First-principles data

crystal & symmetry & system & method & remark & result \\
\hline
clean β-Si$_{3}$N$_{4}$(0001) surface & - & surface Si atom (bonded to 3 N, and to C of the adsorbate; 0.3 Å below the adsorbate-free surface's top heavy atom) beside intact adsorbed SiMe4, 0.67 nm⁻² coverage & r2SCAN ΔSCF on r2SCAN+rVV10 geometries & its lab check passed, but had no case like this; the surface is metastable, as it has a lower form; at best metastable, as a reacted form is lower & Si 2p3/2 core ionization energy (relative to the vacuum level of the surface with no adsorbate, calibrated using one experimental peak) 106.83 eV; Si 2p3/2 CLS relative to the substrate component 0.02 eV; Si 2p3/2 core-level shift excluding final-state screening, relative to the same line of the substrate 0.17 eV; final-state (screening) contribution to the Si 2p3/2 binding energy shift from the substrate line -0.15 eV \\
non-crystalline InGaZnO$_{4}$ & - & Zn atom (bonded to 4 O; to 5 O without the defect; 3.46 Å from the defect) at an O vacancy with one H 2.7 Å away (charge -1; as H on metal; the missing O was bonded to 1 In and 2 Zn; the metals nearest to the vacant site are Zn at 1.2 Å, Zn at 1.8 Å, In at 2.3 Å, Ga at 2.9 Å and Ga at 2.9 Å) & r²SCAN & not checked against measurements; a learned potential made the glass; metals trap two of the electrons, and in HSE06 such forms are almost never as stable as charge +1; without the cell's charged background, about 0.2 eV higher per unit of positive charge; with the core hole its sign may differ & Zn 1s binding energy shift in the initial-state approximation, relative to the Zn mean in the pristine film 0.14 eV; Zn 1s binding energy shift in the initial-state approximation, relative to the same atom without the defect 0.11 eV \\
carbon on the oxygen site with added hydrogen near the interface of a-Al$_{2}$O$_{3}$ on a-InGaZn$_{4}$O$_{7}$ & - & distance from interface 1 into the amorphous InGaZn$_{4}$O$_{7}$: 6.6 Å & HSE & one site in one model; the passivant doesn't stay bonded at the defect & net spin moment of the cell at charge -1 0.00 μB \\
Cd-alloyed rock-salt MgO containing 4 Cd in place of Mg per 16 formula units & - & space group P1, single quasi-random configuration, relaxed stress-free cell & DD-PBE0 on r2SCAN+rVV10 geometries & not checked against measurements & computed band gap 4.38 eV \\
fluorinated bixbyite Y2O3(111), with 3.1 F per nm² & - & reaction Y* + 3 F* + PMe3(g) → Y vacancy + YF3(PMe3)(g) at a top Y atom (originally bonded to 3 O and 3 F), 1.94 nm² cell & rev-vdW-DF2//r2SCAN+rVV10 & not checked against measurements & energy of the overall reaction per atom removed 6.69 eV \\
amorphous In-Zn-O with In:Zn = 5:1 & - & In atom (bonded to 4 O; 3.07 Å from the defect) at interstitial H (charge +1; as a hydroxyl; nearest metals In at 2.6 Å, In at 2.7 Å, In at 2.8 Å, In at 2.9 Å and In at 3.1 Å) & LAK on r2SCAN geometries & such values missed their lab check, which had only other elements; a learned potential made the glass & quadrupole coupling constant C_Q of ¹¹⁵In 195 MHz \\
amorphous Ga-Zn-O with Ga:Zn = 1:5 & - & O atom (neighbours Ga at 1.89 Å (which has 4 O), Zn at 1.89 Å (3 O), Zn at 2.01 Å (4 O), Zn at 2.06 Å (4 O)), defect-free quenched configuration #2, spectral broadening 1 eV, measured ZnO peak used as the energy calibration standard & r2SCAN with a full core hole & not checked against measurements; a learned potential made the glass & O K-edge XAS peak cross-section (1st of 3 peaks) 1.08 Mb; O K-edge absorption cross section at the 2nd of 3 peaks 1.04 Mb; σ$_{peak}$ (O K-edge XAS, peak 3 of 3) 0.61 Mb \\
Ta3N5 & Cmcm & interstitial Ag & HSE & a lower state may be missing; a further charge may be stable; this method missed its lab check & lowest thermodynamically stable charge state 0.00 e \\
a single Zr adatom on TiN(111), with a full layer of O in the places of the next N & - & - & r2SCAN+rVV10 & an idealized termination & d$_{min}$(adatom–O) at the saddle point of the lowest-energy hopping path 1.97 angstrom; h$_{TS}$ of the easiest hop (zero at the clean surface's outermost atom) 1.19 angstrom; Bader partial charge at the lowest-barrier hop's transition state 1.99 e; adatom local spin magnetic moment, magnitude, by Hirshfeld analysis at the saddle of the minimum-barrier hop 0.39 μB \\
metathesis reaction RuOF$_{4}$ + AlH(CH$_{3}$)$_{2}$ → RuH(O)F$_{3}$ + Al(CH$_{3}$)$_{2}$F in the gas phase & - & - & transition-state theory with Eckart tunneling on ωB97M-V//ωB97X-D3(BJ) & not checked against measurements; a far lower saddle may exist; overstated, as the saddle lies below the reactants & log10 of the fraction of collisions leading to reaction at 100 °C (high-pressure limit) -1.0; log10 of the fraction of collisions leading to reaction at 200 °C (high-pressure limit) -1.8; log10 of the fraction of collisions leading to reaction at 300 °C (high-pressure limit) -2.4; log10 of the fraction of collisions leading to reaction at 400 °C (high-pressure limit) -2.8 \\
bare GaN(10-10) & - & etch step PF3(g) → F (on 1 Ga) + PF2 (on 1 Ga and 1 N), with the surface's Ga-N formed, and Ga-N parted (PF3 breaking its P-F bond), 0.99 nm² cell & RPBE//r2SCAN+rVV10 & not checked against measurements; the path starts from an adduct; the saddle covers only a later part of the step & activation barrier relative to the adsorbed reactants 0.11 eV; energy of the transition state with respect to the infinitely separated reactants 0.31 eV; overall energy barrier (largest rise from any state to a later one) 0.31 eV \\
ferroelectric Pca2_1 Hf$_{0.5}$Zr$_{0.5}$O$_{2}$(001) film sandwiched between Ti-terminated TiN(111) electrodes under short-circuit conditions & - & 8 cation planes thick, ordered alloy, rock-salt TiN strained to fit the film, abrupt single-domain model, polarization counted from cubic fluorite, polarized from bottom to top, with one added H atom between cation planes 1 and 2 from the bottom, one per 79 Å², neutral cell & RPBE on r2SCAN+rVV10 geometries & not checked against measurements; the defect may be spread over several sites; the film became distorted at an interface & defect formation energy of the additional H, from H$_{2}$ at 0 K, without corrections 0.25 eV \\
CHCCHCHC* → CHCHC* + CHC* on Ir(100) & - & - & harmonic transition-state theory on rev-vdW-DF2 & this method missed its lab check on barriers & log10(k$_{f}$/s⁻¹) at 200 °C -3.9; log10(k$_{f}$/s⁻¹) at 300 °C -0.8; log10(k$_{f}$/s⁻¹) at 400 °C 1.4; log10 of the reverse rate constant in s⁻¹ at 300 °C, per site at unit coverages 1.3 \\
metathesis reaction SnCl$_{2}$ + SiH(CH$_{3}$)$_{3}$ → SnHCl + SiCl(CH$_{3}$)$_{3}$ in the gas phase & - & - & ωB97X-D3(BJ) & - & entropy of activation at 298 K and 1 bar (singlet pathway, from separated reactants) -170.6 J/(mol K); ZPE(TS) − ΣZPE(isolated reactants) for the singlet path 1.6 kJ mol⁻¹ \\
Cu & Fm-3m & ordered alloy with Te on 1 of 16 Cu sites, neutral Cu15Te cell of symmetry Im-3m, in tension along [110], other stresses relaxed & r²SCAN & - & transverse strain along [001] at 10% tensile strain -10.3 % \\
metathesis reaction Hf(CH$_{3}$)Cl$_{3}$ + Al(CH$_{3}$)$_{3}$ → Hf(CH$_{3}$)$_{2}$Cl$_{2}$ + Al(CH$_{3}$)$_{2}$Cl in the gas phase & - & - & collision-limit rate theory on ωB97M-V//ωB97X-D3(BJ) & not checked against measurements; no saddle was found, and the real rate may be far lower & upper bound on log10(k$_{∞}$/cm³ molecule⁻¹ s⁻¹) at 100 °C -12.0; upper bound on log10(k$_{∞}$/cm³ molecule⁻¹ s⁻¹) at 200 °C -11.2; upper bound on log10(k$_{∞}$/cm³ molecule⁻¹ s⁻¹) at 300 °C -10.7; upper bound on log10(k$_{∞}$/cm³ molecule⁻¹ s⁻¹) at 400 °C -10.4 \\
gas-phase protolysis Ru(EtCp)(dmpd) + HI → Ru(dmpd)I + EtCpH & - & EtCpH: 1-ethylcyclopentadiene, dmpd: 2,4-dimethylpentadienyl & PW6B95-D3(BJ)//ωB97X-D3(BJ) & the same calculation in ωB97M-V missed its lab check on activation energies; a structure keeps a stray imaginary mode; a lower saddle may exist & enthalpy of the singlet transition state relative to the separated reactants at 298 K 147.2 kJ mol⁻¹ \\
w-AlN & - & nearest-neighbor $\mathrm{Zr_{Al}}$–$\mathrm{v_{Al}}$ pair, charge -1, spin 1/2, about C1 symmetry, nucleus: Al with 4 N at 1.87 to 1.89 Å, 1.87 Å from the atom with the most spin & PBEsol on HSE06 geometries & the sign means little, as η is near 1 & aluminum-27 nuclear quadrupole coupling eQV_zz/h -3.55 MHz \\
amorphous SiO_x network with stoichiometry x = 1.75 (represented by Si$_{40}$O$_{70}$) & - & one N2 molecule & rev-vdW-DF2 on r2SCAN+rVV10 geometries & not checked against measurements; the glass is a bond-switching model & median over 5 cells of the minimum solution energy (relative to the free gas, negative if bound) -0.28 eV \\
polar Pca2₁ HfO$_{2}$ with cation-site fractions of 6.25% Ba and 6.25% W & - & no applied stress, one quasirandom Hf$_{28}$Ba$_{2}$W$_{2}$O$_{64}$ supercell, single-domain homogeneous reversal by way of the T phase (P4_2/nmc) & r2SCAN+rVV10 & - & mean anion–cation relative displacement 0.546 angstrom; Z* of an anion averaged over its travel -1.95 e \\
hexafluorobutadiene adsorbed on fluorinated bixbyite In2O3(111), with 3.4 bridging F per nm² & - & coverage 0.56 per nm², intact & rev-vdW-DF2//r2SCAN+rVV10 & not checked against measurements; electrons probably enter the slab's conduction band, so it's sensitive to the cell and method; a lower structure may have been missed; a bond of the surface opens & ΔE$_{ads}$ (negative means binding) -1.87 eV \\
amorphous In-Ga-Zn-O (In:Ga:Zn = 1:4:1) & - & Ga atom (neighbours O at 1.82, 1.82, 1.89 and 1.93 Å; nearest metal Ga at 2.99 Å; 2.37 Å from the defect) at interstitial H (charge +1; as a hydroxyl; nearest metals Ga at 2.3 Å, Ga at 2.4 Å, Ga at 2.7 Å, Ga at 3.0 Å and Ga at 3.0 Å) & HSE06 ΔSCF on r2SCAN geometries & not checked against measurements; a learned potential made the glass; without the cell's charged background, about 0.2 eV higher per unit of positive charge & ΔE$_{B}$(Ga 2p) with respect to the pristine-film Ga average 0.40 eV \\
a free-standing (001) film of 10 cation layers cut from rutile (P42/mnm) TiO2 & - & 2×2 cell, with 3 × (O added as a peroxide) on each face per 84 Å² cell & PBEsol on r2SCAN+rVV10 geometries & not checked against measurements; these methods wrongly put other TiO2 phases below rutile & energy above the bulk rutile polymorph (P42/mnm) plus free O$_{2}$ at 0 K 376.1 meV per cation \\
solid Hf(C16H34N2O2)2 (C16H34N2O2 has SMILES CN(CCN(C)CC([O-])C(C)(C)C)CC([O-])C(C)(C)C) & - & molecular crystal, space group P-1, 2 formula units per primitive cell, hypothetical packing copied from the Zr analogue, an ordered model of a disordered crystal & r2SCAN+rVV10//rev-vdW-DF2 & the same calculation in rev-vdW-DF2 missed its lab check on differences between like compounds & electronic energy change on sublimation (no vibrational terms) 170.5 kJ mol⁻¹; Δ$_{sub}$H at 298 K (approximated by static Δ$_{sub}$E − 2RT) 165.5 kJ mol⁻¹ \\
Ti(0001) (clean surface) & - & ordered monolayer of the amine C12H27N (R-NH2 → RNH2*, R = dodecyl), surface density 5.39 molecules per nm², 2 in each cell & r2SCAN+rVV10 on rev-vdW-DF2 geometries & not checked against measurements; r2SCAN+rVV10's magnetism here may be an artefact & bare-surface work function Φ$_{0}$ 4.62 eV \\
compacted amorphous SiO$_{2}$ & - & one HF molecule, at one cell's bottleneck, in a ring of 9 Si and 9 O atoms, centred 1.9 Å from the nearest atom of the undisturbed glass, closest contact H to O 1.55 Å & r2SCAN on r2SCAN+rVV10 geometries & not checked against measurements; the glass is a bond-switching model; a lower path may be missing & E$_{a}$ for permeation (highest transition state on the easiest route through the glass vs. the free gas) 0.70 eV; migration barrier from the lowest-energy site to the highest saddle point on the most favorable path through the glass 0.99 eV \\
Tl-substituted InP (F-43m, In-site dopant fraction 6.25%, dopant concentration 1.2×10²¹ cm⁻³) & - & ordered neutral dopants, r2SCAN+rVV10 lattice parameters of the pristine host, spin-orbit coupling neglected & TASK on r2SCAN geometries & not checked against measurements & number of delocalized host-band carriers per dopant atom 0.00 \\
Mo2N & I41/amd & free-standing 0.21 nm thick (100) film, 1 atomic layer & r²SCAN & not checked against measurements; magnetic here, unlike the bulk, perhaps spuriously & per-atom excess energy E$_{exc}$ vs. bulk (0 K) 1.606 eV atom⁻¹; (E − E$_{bulk}$)/A at 0 K (A the nominal surface area) 2.29 J/m^2 \\
baddeleyite-type HfO$_{2}$ & - & nearest-neighbor $\mathrm{Sr_{Hf}}$–$\mathrm{Li_{i}}$ pair, total magnetic moment 0 μB for q = +1 and 1 μB for q = 0 & HSE & one charge is never the lowest (negative U); one vibration describes it poorly; such values missed their lab check & effective vibrational quantum ħΩ at charge +1 along the generalized coordinate Q between charge states +1 and 0 62 meV; Huang–Rhys factor in charge state 0, starting from the geometry of charge state +1 100; effective vibrational quantum ħΩ at charge 0 along the generalized coordinate Q between charge states +1 and 0 41 meV \\
amorphous Ga-Zn oxide (Ga:Zn = 2:1) & - & Ga atom (bonded to 4 O; 3.15 Å from the defect) at interstitial H (charge -1; as H on metal; nearest metals Ga at 1.5 Å, Ga at 2.5 Å, Ga at 2.8 Å, Ga at 3.0 Å and Ga at 3.1 Å) & LAK on r2SCAN geometries & such values missed their lab check; a learned potential made the glass; usually not the lowest form at this charge & nuclear quadrupole coupling constant C_Q of ⁷¹Ga 17.1 MHz \\
wz-AlN containing Mg and Hf at overall cation-site fractions of 12.5% and 12.5%, with the dopants arranged in unbroken columns along [0001] & - & Al$_{36}$Mg$_{6}$Hf$_{6}$N$_{48}$ cell at zero stress, uniform ferroelectric switching through the h-BN-like structure & r²SCAN & not checked against measurements & switching barrier E$_{b}$ 153.7 meV per formula unit; ΔE between final and initial polarization states, E$_{final}$ − E$_{initial}$, with dopants kept on their original sites 4.5 meV per formula unit; ferroelectric polarization P$_{s}$ along c, half of the total reversal 2P_s 115.6 μC/cm2 \\
metathesis reaction Zr(CH$_{3}$)Cl$_{3}$ + Al(CH$_{3}$)$_{3}$ → Zr(CH$_{3}$)$_{2}$Cl$_{2}$ + Al(CH$_{3}$)$_{2}$Cl in the gas phase & - & - & PBE0-D3(BJ)//ωB97X-D3(BJ) & not checked against measurements & H(products) − H(reactants) at 298 K 26.0 kJ mol⁻¹ \\